Calculated properties

MgCl<sub>2</sub>(10-14), ligand transfer Cl* + Si(CH3)3(NMe2) → NMe2* + SiCl(CH3)3, which hands NMe2 to a top Mg atom (originally bonded to 5 Cl), 1.56 nm² cell by HSE06-D3(BJ)//r2SCAN+rVV10 (remark: not checked against measurements; includes a rearrangement after desorption) → E<sub>des</sub> of the gaseous product -0.55 eV
hydroxylated α-cristobalite SiO<sub>2</sub>(101) (single silanols, 4.9 OH/nm²), reaction O-SnMe(NMe2)2* + NH3 → O-SnMe(NH2)(NMe2)* + HNMe2 (co-reactant's ligand exchange; following O-H* + SnMe(NMe2)3 → O-SnMe(NMe2)2* + HNMe2; the grafted Sn is bonded to one O of the surface), 1.63 nm² cell by HSE06-D3(BJ)//r2SCAN+rVV10 → lowest unoccupied energy level of the product slab with respect to vacuum, without any gaseous by-product -1.22 eV
bare AlN(10-10), recoil ejection of Al from the surface, kick 50° from the outward normal at a random open azimuth to the Al atom, which has 3 Al-N bonds to the surface and lies 0.21 Å below the highest atom, 0.93 nm² cell at 0 K by RPBE on r2SCAN geometries (remark: not checked against measurements) → energy cost of removing a neutral aluminum atom with all atomic positions fixed 10.60 eV
B<sub>2</sub>Nb (P6/mmm, no. 191), beryllium atom occupying a niobium lattice site by DFT (r2SCAN) (remark: not checked against measurements; the ideal crystal is unstable in this method) → dissolution energy of Be with elemental bulk Be and Nb as reference states 2.43 eV
clean a-Al<sub>2</sub>O<sub>3</sub> slab, surface Al atom (bonded to 5 O; 2.5 Å below the adsorbate-free surface's top heavy atom) beside reacted ZnEt2 (split into C2H5Zn (on O) and C2H5 (on Al)), coverage 0.90 per nm² by PBEsol ΔSCF on r2SCAN+rVV10 geometries (remark: its lab check passed, but had no case like this; one small patch, and a learned potential made the glass; its calibration, in a metal, may not carry over; other products may be lower) → Al 2p3/2 core-level binding energy (CLBE, from the surface's pre-adsorption vacuum level, aligned to one measured peak) 80.25 eV
monoclinic ZrO2 (P21/c), Ni on Zr's site, net spin 2 μB at charge -2 and 1 μB at charge -3 by DFT (r2SCAN) (remark: one charge would lose its carrier to a band) → generalized coordinate change ΔQ, charge states -2/-3 7.97 amu^½ Å, largest shift in atomic position between the relaxed -2 and -3 charge states 0.96 Å
otherwise unpassivated GaAs(110) surface, reaction AsH2C(CH3)3(g) + CH3* → AsHC(CH3)3* + CH4(g) (exchange with a surface group; the molecule's H atom bonds to the surface group's C atom, and the rest of the molecule stays on the surface) at a surface Ga atom, a neighbouring As bears H, 1.35 nm² cell by HSE06-D3(BJ)//r2SCAN+rVV10 (remark: not checked against measurements) → transition-state energy relative to the adsorbed state 1.27 eV, apparent barrier referenced to separated reactants -0.09 eV, E<sub>a</sub>,rev (from adsorbed products) 1.24 eV
gas-phase silylation MoCp2Cl2 + SiH4 → Mo(SiH3)CpCl2 + CpH by transition-state theory with Eckart tunneling on PBE0-D3(BJ)//ωB97X-D3(BJ) (remark: not checked against measurements; needs a change of spin, so may be far slower; another path, which needs no crossing of spins, may set the rate) → log10 k<sub>HPL</sub> (triplet pathway, T = 100 °C, k in cm³/molecule/s) -35.8, log10 k<sub>HPL</sub> (triplet pathway, T = 200 °C, k in cm³/molecule/s) -30.9, log10 k<sub>HPL</sub> (triplet pathway, T = 300 °C, k in cm³/molecule/s) -27.7, log10 k<sub>HPL</sub> (triplet pathway, T = 400 °C, k in cm³/molecule/s) -25.4
CH<sub>3</sub>C(CH<sub>3</sub>)NCHCH<sub>2</sub> adsorbed on the Al-terminated Ni<sub>2</sub>Al<sub>3</sub>(10-11) surface by rev-vdW-DF2 → nearest surface Al distance from adsorbate C 2.09 Å, nearest surface Al distance from adsorbate N 2.03 Å, d<sub>max</sub>(C-C) within the adsorbate 1.53 Å, maximum C-N bond length within the adsorbate 1.49 Å
HfO<sub>2</sub> (Pca2<sub>1</sub>, no. 29), silicon atom occupying a hafnium lattice site adjacent to an yttrium atom occupying a hafnium lattice site, charge 0, spin 1/2, about C1 symmetry, nucleus: Y with 8 O at 2.21 to 2.81 Å, part of the defect, 4.44 Å from the atom with the most spin by hybrid DFT (HSE06) (remark: a lower, rearranged state exists; the electron may be partly the host's own) → N↑ − N↓ in the atom's Voronoi cell 0.000 electrons
the reaction Mo((CH3)3CN)2(N(CH3)2)2* → Mo((CH3)3CN)2(N(CH3)2)* + N(CH3)2* on Mo(321) precovered with 7.8 H per nm², 1.67 nm² cell by rev-vdW-DF2 (remark: this method missed its lab check on clean surfaces' barriers; the barrier may be far too high, as the path may not begin at the reactant's lowest pose; the saddle has no imaginary mode on a rigid slab) → transition-state energy relative to the adsorbed reactant 0.38 eV, transition-state energy relative to the gas-phase reactant -3.74 eV, ΔE<sub>a</sub>,app (covered − clean), with gas-phase reference states 0.69 eV
4H-CSi, silver atom occupying a silicon lattice site, 4H polytype, hexagonal (h) Si site, charge -1, 2 unpaired electrons, no free-carrier scattering, 1e20 defects/cm³ by PBEsol (partly with r2SCAN force constants) + T-matrix and Boltzmann transport (remark: the same calculation in r2SCAN missed its lab check on dopants that give free carriers; the defect's scattering is probably a little low; leaves out scattering by the defect's spin or reorientation; may not be converged in the phonon mesh; rough, as its electronic state depends on the k-points; the force constants are rough; sensitive to a small gap between the defect's levels) → κ<sub>lat</sub> perpendicular to c at 300 K 115 W/(m K), lattice thermal conductivity along the c axis at 300 K 106 W/(m K)
GaAlAs<sub>2</sub>:Mg (P-4m2, 12.5% of Al sites, [Mg] = 1.4×10²¹ cm⁻³), ordered alloy, periodic array of neutral dopants, at the undoped r2SCAN lattice, no spin-orbit coupling by HSE06 on r2SCAN geometries (remark: this method missed its lab check) → calculated shift in bandgap energy from the undoped to the doped crystal (host-like band edges) -0.058 eV
dangling-bond center As2O≡In• near the interface between Al<sub>2</sub>O<sub>3</sub> and an In-terminated InAs(001) substrate, 0.7 Å into the InAs from interface 2, the lower cation-terminated (001) face of InAs against Al2O3, total charge 0, reaction: among the atoms of In• + HF, a step that breaks In-As and F-H and forms In-O, In-H and Al-F by DFT (r2SCAN) (remark: one path at one site in one model; a more direct path may be much lower; only H's modes are counted; not checked against measurements) → change in forward barrier height due to zero-point energy, for hydrogen -0.125 eV, ΔE<sub>ZPE</sub>‡ (forward, D) -0.089 eV, ΔZPE‡_rev (H) -0.111 eV, zero-point energy correction to the reverse barrier for deuterium -0.079 eV, ZPE correction to the reaction energy (H) -0.014 eV, zero-point energy correction to the reaction energy, with deuterium -0.010 eV
surface reaction C<sub>2</sub>H<sub>6</sub>(ads) → C<sub>2</sub>H<sub>5</sub>(ads) + H(ads) on ScSi(010) with mixed Sc/Si termination (c < a < b) by rev-vdW-DF2 (remark: this method missed its lab check) → transition-state energy relative to the adsorbed reactant 1.11 eV, transition-state energy relative to the gas-phase reactant 0.75 eV
amorphous In-Ga-Zn-O (In:Ga:Zn = 5:1:6), O atom (bonded to 2 In, 1 Ga and 1 Zn; 3.25 Å from the defect) at an O vacancy (charge 0; the missing O was bonded to 1 In and 3 Zn; nearest metals In at 1.8 Å, Zn at 1.9 Å, Zn at 2.1 Å, Zn at 2.7 Å and Zn at 3.7 Å) by HSE06 on r2SCAN geometries (remark: such values missed their lab check; a learned potential made the glass) → oxygen-17 quadrupolar coupling C_Q 2.74 MHz